Calculated properties

| Crystal | Space group | System | Functional | Remark | Result |
|---|---|---|---|---|---|
| petedunnite (CaZnSi2O6) | C2/c | Sb substituting for Si, 1 in 8 | PBEsol | - | net magnetic moment of the simulation cell (spin only) 1 μ_B; max. atomic spin moment ms 0.176 μ_B |
| NaMnGe2O6 | C2/c | N substituting for O (4-fold site), 4.17% N | r²SCAN | - | net magnetic moment of the simulation cell (spin only) 15 μ_B; max. atomic spin moment ms 3.497 μ_B |
| ZrSn4S4Se6 | P3m1 | neutral vacancy on the selenium sublattice (V_Se) (site 5 of 6), 45-site supercell | mBEEF | doubtful: the moment doesn't fit the electron count, so bands are partly filled on this k-mesh | net magnetic moment of the simulation cell (spin only) 1.759 μ_B; max. atomic spin moment ms 0.415 μ_B |
| YScAlInN4 | P2/m | neutral Sc vacancy, 32-atom cell | r²SCAN | - | net magnetic moment of the simulation cell (spin only) 3 μ_B; max. atomic spin moment ms 0.315 μ_B |
| CdHg2Zn2Te5 | P1 | substitutional tin on the zinc site (Sn_Zn) (site 2 of 2), site fraction 1/6 | BLYP | - | net magnetic moment of the simulation cell (spin only) 0.002 μ_B; max. atomic spin moment ms 0.000 μ_B |
| L12 TiCo3 | Pm-3m | substitutional bismuth on the titanium site (Bi_Ti), site fraction 1/8 | PBEsol | doubtful | net magnetic moment of the simulation cell (spin only) 19.28 μ_B |
| Li2BaSiSSe3 | Cm | substitutional bromine on the selenium site (Br_Se) (site 1 of 2), site fraction 1/12 | PBEsol | - | net magnetic moment of the simulation cell (spin only) 1 μ_B; max. atomic spin moment ms 0.241 μ_B |
| Ag2Cr2SiS6 | C2/m | substitutional phosphorus on the sulfur site (P_S) (3-fold site), site fraction 1/18 | WC | not the ground state | net magnetic moment of the simulation cell (spin only) 17 μ_B; max. atomic spin moment ms 2.817 μ_B |
| CuCoSnS4 | Imma | substitutional iron on the cobalt site (Fe_Co), site fraction 1/4 | r2SCAN+rVV10 | doubtful: the run may have ended in a false, metastable or unconverged electronic or spin state | net magnetic moment of the simulation cell (spin only) 3 μ_B; max. atomic spin moment ms 2.826 μ_B |
| bridgmanite (MgSiO3) | Pnma | Bi substituting for Mg, 1 in 8 | r²SCAN | - | net magnetic moment of the simulation cell (spin only) 1 μ_B; max. atomic spin moment ms 0.214 μ_B |
| InGaAl2Sb4 | Amm2 | neutral vacancy on the antimony sublattice (V_Sb) (site 2 of 6), 32-site supercell | r²SCAN | doubtful | net magnetic moment of the simulation cell (spin only) 0.333 μ_B; max. atomic spin moment ms 0.046 μ_B |
| In3GaP3Sb | Amm2 | neutral phosphorus antisite on the gallium site (P_Ga), 32-site supercell | PBEsol | - | net magnetic moment of the simulation cell (spin only) 0.100 μ_B; max. atomic spin moment ms 0.014 μ_B |
| potassium chromium disulfide (KCrS2) | R3m | substitutional zinc on the chromium site (Zn_Cr), site fraction 1/7 | r²SCAN | - | net magnetic moment of the simulation cell (spin only) 17 μ_B; max. atomic spin moment ms 2.927 μ_B |
| CdSnZnO3 | P21/m | substitutional copper on the zinc site (Cu_Zn), site fraction 1/4 | r2SCAN+rVV10 | - | net magnetic moment of the simulation cell (spin only) 1 μ_B; max. atomic spin moment ms 0.637 μ_B |
| ZnCrAlS4 | Imma | neutral S vacancy (next to 1 Al, 2 Cr and 1 Zn), 28-atom cell | PBEsol+SOC | - | net magnetic moment of the simulation cell (spin only) 12 μ_B; max. atomic spin moment ms 2.928 μ_B; maximum on-site orbital magnetic moment (absolute value) 0.022 μ_B |
| BaLaAgS3 | C2/m | neutral lanthanum antisite on the silver site (La_Ag), 36-site supercell | vdW-DF2 | doubtful: the moment doesn't fit the electron count, so bands are partly filled on this k-mesh | net magnetic moment of the simulation cell (spin only) 1 μ_B; max. atomic spin moment ms 0.302 μ_B |
| Cs2IrOCl5 | Cmcm | substitutional fluorine on the oxygen site (F_O), site fraction 1/4 | PBEsol | - | net magnetic moment of the simulation cell (spin only) 7 μ_B; max. atomic spin moment ms 0.788 μ_B |
| CoN2O2I | Pnma | substitutional carbon on the nitrogen site (C_N) (site 1 of 2), site fraction 1/16 | DD-RSH-CAM | - | net magnetic moment of the simulation cell (spin only) 1 μ_B |
| cubic Sc2O3 | Ia-3 | W substituting for Sc (site 1 of 2), 1 in 16 | TM | - | net magnetic moment of the simulation cell (spin only) 3 μ_B; max. atomic spin moment ms 2.037 μ_B |
| Cu2MnGeS4 | Pmn21 | neutral copper antisite on the germanium site (Cu_Ge), 32-site supercell | r²SCAN | - | net magnetic moment of the simulation cell (spin only) 17 μ_B; max. atomic spin moment ms 4.196 μ_B |
| epsilon-iron monosilicide | P213 | substitutional molybdenum on the silicon site (Mo_Si), site fraction 1/16 | PBEsol | - | net magnetic moment of the simulation cell (spin only) 2.018 μ_B; max. atomic spin moment ms 0.595 μ_B |
| BaGaTaO5 | C2/c | Pb substituting for Ga, 1 in 4 | BEEF-vdW | - | net magnetic moment of the simulation cell (spin only) 0.999 μ_B; max. atomic spin moment ms 0.175 μ_B |
| zirconium trisulfide (ZrS3) | P21/m | substitutional calcium on the zirconium site (Ca_Zr), site fraction 1/8 | rVV10 | doubtful: the moment doesn't fit the electron count, so bands are partly filled on this k-mesh | net magnetic moment of the simulation cell (spin only) 1.848 μ_B; max. atomic spin moment ms 0.184 μ_B |
| stannite copper cadmium tin selenide | I-42m | substitutional manganese on the copper site (Mn_Cu), doped with 25% manganese | PBEsol | doubtful: the moment doesn't fit the electron count, so bands are partly filled on this k-mesh | net magnetic moment of the simulation cell (spin only) 4.311 μ_B; max. atomic spin moment ms 3.979 μ_B |
| InCoF6 | R-3 | neutral native indium interstitial (In_i), 32-site supercell | HSE06 | - | net magnetic moment of the simulation cell (spin only) 13 μ_B; max. atomic spin moment ms 3.331 μ_B |
| CaAl2O4 | P21/m | Mo substituting for Ca, 1 in 4 | rVV10+U | - | net magnetic moment of the simulation cell (spin only) 4 μ_B; max. atomic spin moment ms 3.268 μ_B |
| Rb2HgC4N4 | I41/amd | neutral C-on-N antisite, 44-atom cell | PBEsol+D3(BJ) | - | net magnetic moment of the simulation cell (spin only) 1 μ_B; max. atomic spin moment ms 0.539 μ_B |
| 2H-tin(IV) sulfide | - | neutral vacancy on the tin sublattice (V_Sn), 27-site supercell | SCAN | - | net magnetic moment of the simulation cell (spin only) 4 μ_B; max. atomic spin moment ms 0.405 μ_B |
| Li4Ca2MgSi2N6 | C2/m | substitutional platinum on the lithium site (Pt_Li), site fraction 1/12 | HLE16 | - | net magnetic moment of the simulation cell (spin only) 1 μ_B; max. atomic spin moment ms 0.373 μ_B |
| Ga3Al2N5 | Imm2 | Cd substituting for Ga (site 1 of 2), 1 in 15 | r2SCAN+rVV10 | - | net magnetic moment of the simulation cell (spin only) 1 μ_B; max. atomic spin moment ms 0.264 μ_B |
| wolframite-type scandium tantalate | P2/c | substitutional gallium on the tantalum site (Ga_Ta), site fraction 1/4 | WC | - | net magnetic moment of the simulation cell (spin only) 2 μ_B; max. atomic spin moment ms 0.703 μ_B |
| NaCl-type potassium hydride | - | neutral native hydrogen interstitial (H_i), 32-site supercell | LDA | - | net magnetic moment of the simulation cell (spin only) 1 μ_B; max. atomic spin moment ms 0.276 μ_B |